- α-AlF3(01-12) at its fivefold site, ligand transfer F* + SiHCl(CH3)2 → H* + SiFCl(CH3)2, which hands H to a top Al atom (originally bonded to 5 F), 1.92 nm² cell: RPBE//r2SCAN+rVV10 (remark: r2SCAN+rVV10 missed its lab check on barriers; a lower path may exist) activation barrier (from the adsorbed state) 2.38 eV, transition-state energy (relative to the separated reactants) 2.28 eV, reverse barrier (from the adsorbed products) 0.18 eV
- saddle point for the gas-phase NbI5 + TiCl4 → NbClI4 + TiCl3I ligand-exchange reaction, step 1 of the 2-step singlet mechanism: ωB97X-D3(BJ) Nb-I distance (bond that the reaction breaks) 2.66 Å, Nb-I Mayer bond order (bond that the reaction breaks) 1.18, Ti-Cl distance (bond that the reaction breaks) 2.18 Å, Ti-Cl Mayer bond order (bond that the reaction breaks) 1.04, Nb-Cl distance (bond that the reaction forms) 3.22 Å, Nb-Cl Mayer bond order (bond that the reaction forms) 0.18
- bare C54-TiSi2(001), surface Ti atom (bonded to H and 8 Si, and to Se of the adsorbate; level with the adsorbate-free surface's top heavy atom) beside reacted H2Se (split into HSe (on Si and Ti) and H (on Si and Ti)), coverage 0.64 per nm²: RPBE ΔSCF on r2SCAN+rVV10 geometries (remark: its lab check passed, but had no case like this; the thin slab distorts; the surface is metastable, as it has a lower form; its calibration, in a metal, may not carry over; other products may be lower) core-level Ti 2p3/2 binding energy (from the Fermi level, calibrated to one measured line) 453.97 eV
- α-cristobalite SiO2(101) terminated by 4.9 non-geminal single silanol groups per nm², reaction O-Fe(iPr-amd)* + NH3 → O-Fe(NH2)* + HiPr-amd (co-reactant's ligand exchange; following O-H* + Fe(iPr-amd)2 → O-Fe(iPr-amd)* + HiPr-amd; the grafted Fe is bonded to one O and one OH of the surface; iPr-amd = N,N'-diisopropylacetamidinato), 1.63 nm² surface cell: transition-state theory on ωB97M-V//r2SCAN+rVV10 (remark: r2SCAN+rVV10 missed its lab check on barriers; the products lie above the transition state) log10 of the rate constant of crossing the barrier in s⁻¹ (from the adsorbed state, 400 °C) 5.9
- La segregated at the Σ9 (114)[1-10] symmetric tilt grain boundary in bcc Mo, area per solute atom of 0.84 nm²: RPBE (remark: the same calculation in r2SCAN missed its lab check) segregation energy from a substitutional site in bulk Mo (negative if bound) (most stable site) -2.97 eV
- amorphous In-Ga oxide (In:Ga = 1:2), O atom (bonded to 2 In and 1 Ga; 3.84 Å from the defect) at interstitial H (charge +1; as a hydroxyl; nearest metals Ga at 2.3 Å, In at 2.6 Å, In at 2.6 Å, Ga at 2.7 Å and Ga at 2.7 Å): r2SCAN (remark: such values missed their lab check; a learned potential made the glass) quadrupole coupling C_Q of ¹⁷O 4.33 MHz, field-gradient asymmetry η 0.21
- reaction chd* → cyclo[CH2CHCHCHCHCH]* + H* on Ru(0001) precovered with 5.9 Cl per nm², 1.02 nm² cell, chd: 1,3-cyclohexadiene: RPBE//rev-vdW-DF2 reverse activation barrier from the separately adsorbed products 0.52 eV, energy of the transition state less that on the clean surface, both relative to the gas 1.91 eV
- M-phase (P21/c) ZrO2 (-111) film with 6 layers of metal ions and vacuum on both sides, Be-doped in the top cation layer, 1 Be on Zr sites and 1 oxygen vacancy per 44 Å², unpassivated: r2SCAN+rVV10 (remark: not checked against measurements) solution energy (taking up wurtzite BeO and giving off monoclinic ZrO2) 1.117 eV per Be, change on doping in the vacuum-level step (face near the dopants minus far face) 0.25 eV
- reconstructed clean monoclinic HfO2(001) in which each replaced O then gave way to 2 Cl, at 2.8 per nm², recoil ejection of Hf from the surface, outward kick perpendicular to the surface on the Hf atom (4 Hf-O plus 2 Hf-Cl surface bonds, 3.39 Å below the top atom), 1.06 nm² supercell at 0 K: r2SCAN molecular dynamics (remark: not checked against measurements; may be off, as the trajectory didn't conserve energy well; it passes close to another atom) threshold recoil energy (at which the Hf leaves as HfCl2O) 14.8 eV
- polar orthorhombic (Pca21) HfO2 with Y on 6.25% of the cation sites and V on 6.25% of the cation sites, stress-free, one quasi-random Hf28Y2V2O64 cell, single domain, axis 1 the long one and 3 along the polarization as counted from fluorite: PBEsol (remark: not checked against measurements; functionals disagree widely) piezoelectric constant d33 -1.4 pm/V, piezoelectric constant d33,f of a clamped film (along c) -3.46 pm/V
- N substituting for C close to the interface of SiO2 with the polar 4H-SiC surfaces, 4H-SiC(0001)/SiO2, Si face, interface 1, 1.5 Å inside the SiC, site coordination 4 Si: HSE06 (remark: one site in one model; one charge is only metastable; this method missed its lab check) transition level above valence band of 4H-SiC (0/-1) 3.43 eV, transition level below conduction band of 4H-SiC (0/-1) -0.29 eV, transition level above valence band of amorphous SiO2 (0/-1) 5.59 eV, transition level below conduction band of amorphous SiO2 (0/-1) 1.88 eV
- diamond cubic Si in Fd-3m, Pt on Si's site next to Sn on Si's site, charge +1, spin 1/2, about Cs symmetry, nucleus: Pt with 3 Si at 2.34 to 2.35 Å and 1 Sn at 2.59 Å, part of the defect, 2.35 Å from the atom with the most spin: PBEsol on HSE06 geometries (remark: transition-metal guests' couplings missed their lab check; the orbital term is left out, and may be large) axial ¹⁹⁵Pt hyperfine coupling b (A∥ = a + 2b) 198 MHz
- amorphous oxide of In and Zn in the atomic ratio 5:1, In atom (bonded to 5 O and 1 H; to 6 O without the defect; 2.14 Å from the defect) at an O vacancy holding one H (charge +1; as H on metal; the missing O was bonded to 3 In; nearest metals In at 1.9 Å, In at 2.0 Å, In at 2.1 Å, In at 3.6 Å and In at 3.7 Å): r2SCAN (remark: such values missed their lab check, which had only other elements; a learned potential made the glass) quadrupole coupling C_Q of ¹¹⁵In 231 MHz, field-gradient asymmetry η 0.49
- gaseous NbF2Cl3, name: trichlorodifluoroniobium: binary-encounter-Bethe (BEB) theory on G0W0 levels//ωB97X-D3(BJ) (remark: not checked against measurements) electron-impact ionization rate coefficient (Maxwellian electrons, kT = 2 eV) 1.6e-16 m³/s, electron-impact ionization rate coefficient (Maxwellian electrons, kT = 3 eV) 1.9e-15 m³/s, electron-impact ionization rate coefficient (Maxwellian electrons, kT = 5 eV) 1.6e-14 m³/s, electron-impact ionization rate coefficient (Maxwellian electrons, kT = 10 eV) 9.5e-14 m³/s
- monoclinic ZrO2, Ga–F complex (Ga(Zr)–F(i)), charge -1, spin 1/2, about C1 symmetry, nucleus: Ga with 4 O at 1.90 to 1.97 Å, part of the defect, 3.56 Å from the atom with the most spin: DD-PBE0 on HSE06 geometries (remark: this charge is never the stable one; the isotropic part lacks core polarization) isotropic ⁶⁹Ga hyperfine coupling a -0.71 MHz, axial ⁶⁹Ga hyperfine coupling b (A∥ = a + 2b) 0.28 MHz
- a single Zn adatom on Ag(111): RPBE (remark: the same calculation in r2SCAN+rVV10 missed its lab check on metal adatoms) adsorption energy from the free atom (negative if bound) -0.347 eV
- antipolar orthorhombic Pbca Hf0.5Zr0.5O2 with a strontium cation fraction of 3.12% and a compensating oxygen-vacancy concentration of 1.56% of O sites, film constrained in plane to the (001) net of the polar phase, biaxially strained by 0%, own lowest-energy orientation, alloy modeled by one Zr16Hf15SrO63 SQS: r2SCAN+rVV10 (remark: not checked against measurements) energy relative to the polar Pca21 film -15.0 meV per formula unit
- o-Hf0.5Zr0.5O2(100) on a-SiO2, Zr atom (bonded to 1 H at 1.90 Å and 6 O at 2.16 to 2.30 Å; bonded to the added H; 1.3 Å into the orthorhombic Hf0.5Zr0.5O2 from the interface) at an O vacancy with added 2 H (charge -2; 0.1 Å into the amorphous SiO2 from the interface) in a stack: PBEsol ΔSCF on HSE06 geometries (remark: atoms' shifts narrowly missed their lab check; one small model of the interface; the alloy is an ordered stand-in) core-level Zr 3d binding-energy shift (relative to the mean line inside the orthorhombic Hf0.5Zr0.5O2 without the defect) -1.72 eV, initial-state part of the Zr 3d shift (relative to the mean line inside the orthorhombic Hf0.5Zr0.5O2 without the defect) -1.40 eV, final-state (screening) part of the Zr 3d shift (relative to the mean line inside the orthorhombic Hf0.5Zr0.5O2 without the defect) -0.32 eV
- 4H-SiC, P–Ti complex (P(C)–Ti(Si)), lowest-energy configuration for each charge state: DD-r2SCAN (remark: not checked against measurements) lowest principal value of the elastic dipole (positive if it expands the crystal) (charge +1, Fermi level at the valence band top) 7.1 eV, middle principal value of the elastic dipole (positive if it expands the crystal) (charge +1, Fermi level at the valence band top) 30.1 eV, highest principal value of the elastic dipole (positive if it expands the crystal) (charge +1, Fermi level at the valence band top) 30.1 eV
- HCl adsorbed on Si-terminated NbSi2(10-12) precovered with 5.2 Cl per nm², surface cell area 1.53 nm²: RPBE//rev-vdW-DF2 (remark: the same calculation in rev-vdW-DF2 missed its lab check on clean surfaces) adsorption energy (negative if bound) 0.00 eV, change in adsorption energy from the clean surface (positive if weaker) -0.02 eV
- Ga2O3 (amorphous), Ga atom (with a share of the trapped electrons; neighbours O at 1.89, 2.03, 2.04 and 2.10 Å; nearest metal Ga at 2.42 Å; 3.63 Å from the defect) at an O vacancy holding one H (charge -1; as H on metal; the missing O was bonded to 3 Ga; nearest metals Ga at 1.9 Å, Ga at 2.0 Å, Ga at 2.2 Å, Ga at 3.0 Å and Ga at 3.2 Å): LAK ΔSCF on r2SCAN geometries (remark: not checked against measurements; a learned potential made the glass; metals trap two of the electrons; without the cell's charged background, about 0.2 eV higher per unit of positive charge) core-level Ga 2p binding-energy shift (relative to its element's mean in the defect-free film) -1.13 eV
- CH3CH2CH2CH3* → CH3CH2CH2CH2* + H* step on a η2-CuAl(001) slab with Al/Cu termination, Miller indices referred to axes b < c < a: harmonic transition-state theory on RPBE//rev-vdW-DF2 (remark: the reactant is unbound in this method, so this means little) log10 of the forward rate constant in s⁻¹ (200 °C) -3.6, log10 of the forward rate constant in s⁻¹ (300 °C) -0.9, log10 of the forward rate constant in s⁻¹ (400 °C) 1.0
- cuprite Cu2O, Cl–N complex (Cl(O)–N(O)), charge 0, atom: Cu with 1 O at 1.88 Å, 1 N at 1.89 Å, 5 Cu at 2.43 to 2.48 Å and 1 Cl at 2.80 Å, part of the defect: r2SCAN Bader charge of Cu (ground state) 0.45 e, change in the Bader charge of Cu (from the perfect crystal) -0.10 e
- stibnite Sb2S3, interstitial Mo atom (Mo(i)): r2SCAN+rVV10 with HSE06 band edges (remark: a lower state may be missing; less sure for a partly filled d or f shell; a charge may not be stable) transition level above valence band (-3/-4) 1.75 eV, transition level below conduction band (-3/-4) 0.08 eV
- ZnSe, Cl–N complex (Cl(Se)–N(Se)), charge 0, Cs symmetry, local vibrational mode: the highest of 4, mainly a stretch of Zn-N: PBEsol at r2SCAN's lattice harmonic wavenumber (64-site cell, one k-point) 578 cm-1
- H-terminated Si(001)-(2×1) under +3.0% in-plane strain, neutral Pb atom on Si's site, 2.51 nm² surface cell: r2SCAN+rVV10 (remark: this method missed its lab check) segregation energy from the ninth atomic layer to the top atomic layer (negative if favourable) 0.01 eV, segregation energy from the ninth atomic layer to the second atomic layer (negative if favourable) -0.27 eV, segregation energy from the ninth atomic layer to the third atomic layer (between the dimer rows) (negative if favourable) -0.40 eV, segregation energy from the ninth atomic layer to the third atomic layer (under a dimer row) (negative if favourable) 0.15 eV, segregation energy from the ninth atomic layer to the fourth atomic layer (between the dimer rows) (negative if favourable) -0.27 eV, segregation energy from the ninth atomic layer to the fourth atomic layer (under a dimer row) (negative if favourable) 0.21 eV
- sublimation 1/4 Zn4(C5H9O2)4(Et)4(s) → ZnC7H14O2(g) (C5H9O2 has SMILES [O-]CC1CCCO1), I41/a molecular crystal with 2 formula units in the primitive unit cell: rev-vdW-DF2 (remark: this method missed its lab check on differences between like compounds; probably too high, as the crystal has no thermal expansion or disorder) sublimation entropy at 298 K and 1 bar 212 J/(mol K)
- reaction of SiCl(CH3)2(OCH3) with CH3OH to form SiCl(CH3)(OCH3)2 and CH4 in the gas phase: transition-state theory with Eckart tunneling on PBE0-D3(BJ)//ωB97X-D3(BJ) (remark: the same calculation in ωB97M-V missed its lab check on rates) log10 of the rate constant in cm³ molecule⁻¹ s⁻¹ (100 °C, high-pressure limit) -36.3, log10 of the rate constant in cm³ molecule⁻¹ s⁻¹ (200 °C, high-pressure limit) -31.9, log10 of the rate constant in cm³ molecule⁻¹ s⁻¹ (300 °C, high-pressure limit) -29.0, log10 of the rate constant in cm³ molecule⁻¹ s⁻¹ (400 °C, high-pressure limit) -27.0
- gas-phase oxidative addition of HF to Ru(C6H6) to form RuH(C6H6)F: r2SCAN-D4 on a saddle from the learned potential OrbMol-v2 (remark: not checked against measurements; DFT didn't confirm this saddle) transition-state electronic energy relative to the separated reactants (singlet path) 22.9 kJ/mol
- RuTi in Pm-3m, Os impurity, rich limits from the elemental reference phases or the onset of spontaneous vacancy formation, neglecting secondary compound phases: r2SCAN (remark: this method missed its lab check) equilibrium activation energy of diffusion by Ru vacancies, from its most stable site (Ru-rich) 8.08 eV, equilibrium activation energy of diffusion by Ru vacancies, from its most stable site (Ti-rich) 6.38 eV
- aqueous conversion of [RuO2(C4H4O6)(H2O)] (trigonal bipyramidal, triplet, ligand bound by 1 alcohol O and 1 carboxyl O, protonated at alcohol O and carboxyl O) to [RuO2(C4H4O6)(H2O)2] (octahedral, triplet, ligand bound by 1 alcohol O and 1 carboxyl O, protonated at alcohol O and carboxyl O), balanced by liquid water; ligand, in any protonation state: L-tartrate: LC-ωPBE-D3(BJ)/SMD//B3LYP-D4 with no outer waters (remark: not checked against measurements) standard Gibbs energy change at 25 °C 26.2 kJ/mol
- CuAu-I ordered In0.5Ga0.5As in P-4m2, vacancy–H complex (Va(Ga)–H(i)), In and Ga in alternate (001) planes (the real alloy is mostly random), charge -2, Cs symmetry, local vibrational mode: the 2nd highest of 3, a bend or wag of H across its bond to As: PBEsol at r2SCAN's lattice harmonic wavenumber (64-site cell, one k-point) 523 cm-1